Crystal; Symmetry; measured; Functional; Result
Lu5Pb3; P63/mcm, hexagonal; -; DFT-r2SCAN; "theoretical density 11.49 g cm⁻³; formation energy with respect to competing phases -73 meV per atom; atomisation energy per atom 4.35 eV atom⁻¹; Fermi-level density of states 0.49 per eV per atom"
Ho2MgSn2; P4/mbm, tetragonal; -; r2SCAN+rVV10; "theoretical density 7.69 g cm⁻³; formation energy with respect to competing phases 15 meV per atom; Fermi-level density of states 0.30 per eV per atom"
Ta5Re3; Im-3m, cubic; -; DFT-r2SCAN; "theoretical density 18.39 g cm⁻³; formation energy with respect to competing phases 44 meV per atom; atomisation energy per atom 8.20 eV atom⁻¹; Fermi-level density of states 0.30 per eV per atom"
FeRh4Ga3; P4/mmm, tetragonal; -; DFT-r2SCAN; "theoretical density 10.43 g cm⁻³; formation energy with respect to competing phases -3 meV per atom; atomisation energy per atom 4.99 eV atom⁻¹; Fermi-level density of states 0.27 per eV per atom"
Ba6CuAg; P-31c, trigonal; -; DFT-r2SCAN; "theoretical density 3.83 g cm⁻³; atomisation energy per atom 2.40 eV atom⁻¹; Fermi-level density of states 0.97 per eV per atom"
Rh2Pt7; P-31m, trigonal; -; r2SCAN+rVV10; "theoretical density 19.48 g cm⁻³; formation energy with respect to competing phases 11 meV per atom; atomisation energy per atom 6.07 eV atom⁻¹; Fermi-level density of states 1.22 per eV per atom"
Y2Ge; P-62m; -; DFT-r2SCAN; "theoretical density 5.36 g cm⁻³; formation energy with respect to competing phases 38 meV per atom; atomisation energy per atom 4.83 eV atom⁻¹; Fermi-level density of states 0.32 per eV per atom"
ZIS; R3m, rhombohedral; ZnIn2S4 ((III)a layered polytype, R3m): density = 4.42 g/cm³; r2SCAN+rVV10; "theoretical density 4.42 g cm⁻³; formation energy with respect to competing phases 78 meV per atom; atomisation energy per atom 3.51 eV atom⁻¹"
Gd3Y5O12; P1, triclinic; -; DFT-r2SCAN; "theoretical density 6.04 g cm⁻³; formation energy with respect to competing phases 1 meV per atom; atomisation energy per atom 7.15 eV atom⁻¹"
CuHg2GaS4; I-4, tetragonal; -; r2SCAN+rVV10; "theoretical density 6.35 g cm⁻³; formation energy with respect to competing phases 20 meV per atom; atomisation energy per atom 3.08 eV atom⁻¹"
TiGeO4; I41/amd, tetragonal; -; DFT-r2SCAN; "theoretical density 4.88 g cm⁻³; formation energy with respect to competing phases 162 meV per atom; atomisation energy per atom 5.73 eV atom⁻¹"
Sr2Ti3O8; C2/m, monoclinic; -; DFT-r2SCAN; "theoretical density 4.84 g cm⁻³; formation energy with respect to competing phases 28 meV per atom; atomisation energy per atom 6.50 eV atom⁻¹"
SrHgSn; P63mc, hexagonal; -; DFT-r2SCAN; "theoretical density 7.70 g cm⁻³; formation energy with respect to competing phases -33 meV per atom; atomisation energy per atom 2.48 eV atom⁻¹; Fermi-level density of states 0.08 per eV per atom"
LaTeCl; P4/nmm; -; DFT-r2SCAN; "theoretical density 5.79 g cm⁻³; formation energy with respect to competing phases -13 meV per atom; atomisation energy per atom 4.81 eV atom⁻¹"
K2PdO2; Immm, orthorhombic; density = 4.436 g/cm³ (X-ray density, X-ray diffraction); DFT-r2SCAN; "theoretical density 4.48 g cm⁻³; formation energy with respect to competing phases -75 meV per atom; atomisation energy per atom 3.48 eV atom⁻¹"
Mn2ZnN; Cmcm, orthorhombic; -; DFT-r2SCAN; "theoretical density 6.67 g cm⁻³; formation energy with respect to competing phases 16 meV per atom; atomisation energy per atom 3.57 eV atom⁻¹; Fermi-level density of states 0.22 per eV per atom"
thortveitite-type indium germanate; -; -; DFT-r2SCAN; "theoretical density 5.66 g cm⁻³; formation energy with respect to competing phases -5 meV per atom; atomisation energy per atom 4.79 eV atom⁻¹"
Li5Ni3N3; P-62m, hexagonal; -; DFT-r2SCAN; "theoretical density 3.36 g cm⁻³; formation energy with respect to competing phases -36 meV per atom; atomisation energy per atom 3.70 eV atom⁻¹; Fermi-level density of states 0.30 per eV per atom"
Zr3SiC; Cmcm, orthorhombic; -; DFT-r2SCAN; "theoretical density 6.04 g cm⁻³; formation energy with respect to competing phases 28 meV per atom; atomisation energy per atom 6.75 eV atom⁻¹; Fermi-level density of states 0.52 per eV per atom"
V2NH; R-3m, rhombohedral; -; DFT-PBEsol; "theoretical density 6.15 g cm⁻³; Fermi-level density of states 0.43 per eV per atom"
MgCdTeS; P3m1, trigonal; -; r2SCAN+rVV10; "theoretical density 4.33 g cm⁻³; formation energy with respect to competing phases 149 meV per atom; atomisation energy per atom 3.14 eV atom⁻¹"
MnV2O5; Cmcm; -; DFT-r2SCAN; "theoretical density 4.37 g cm⁻³; formation energy with respect to competing phases 25 meV per atom; atomisation energy per atom 5.83 eV atom⁻¹"
NiAuGe2; P-3m1, trigonal; -; DFT-r2SCAN; "theoretical density 10.28 g cm⁻³; formation energy with respect to competing phases 42 meV per atom; atomisation energy per atom 4.05 eV atom⁻¹; Fermi-level density of states 0.41 per eV per atom"
NbFeB; P-62m, hexagonal; -; DFT-r2SCAN; "theoretical density 7.95 g cm⁻³; formation energy with respect to competing phases 60 meV per atom; atomisation energy per atom 6.25 eV atom⁻¹; Fermi-level density of states 0.40 per eV per atom"
CdSnSb2; I-42d; -; DFT-PBEsol; "theoretical density 5.75 g cm⁻³; formation energy with respect to competing phases 27 meV per atom; Fermi-level density of states 0.00 per eV per atom"
KNa2AsO4; I-42m; -; DFT-r2SCAN; "theoretical density 3.14 g cm⁻³; formation energy with respect to competing phases -9 meV per atom; atomisation energy per atom 4.03 eV atom⁻¹"
CrTiVTe4; Cm; -; DFT-r2SCAN; "theoretical density 6.19 g cm⁻³; formation energy with respect to competing phases 22 meV per atom; atomisation energy per atom 3.77 eV atom⁻¹; Fermi-level density of states 0.25 per eV per atom"
V3MoO6; R3; -; DFT-r2SCAN; "theoretical density 5.56 g cm⁻³; formation energy with respect to competing phases 34 meV per atom; atomisation energy per atom 6.09 eV atom⁻¹"
PrIr3Be2; P6/mmm; -; DFT-r2SCAN; "theoretical density 13.63 g cm⁻³; formation energy with respect to competing phases -1 meV per atom; Fermi-level density of states 0.52 per eV per atom"
Sr4Cd3Tl; I4/mmm; -; DFT-r2SCAN; "theoretical density 5.61 g cm⁻³; formation energy with respect to competing phases -2 meV per atom; atomisation energy per atom 1.95 eV atom⁻¹; Fermi-level density of states 0.59 per eV per atom"
Ag2BeSnSe4; I-42m, tetragonal; -; DFT-r2SCAN; "theoretical density 5.60 g cm⁻³; formation energy with respect to competing phases 39 meV per atom; atomisation energy per atom 3.28 eV atom⁻¹"
Hg3Pb4; Cm; -; DFT-r2SCAN; "theoretical density 12.03 g cm⁻³; formation energy with respect to competing phases 28 meV per atom; atomisation energy per atom 1.77 eV atom⁻¹; Fermi-level density of states 0.45 per eV per atom"